Calculations on Cd3 S2 Te3 Zn2 in Imm2, no. 44 with GGA-PBEsol yield a bulk modulus of 52 GPa.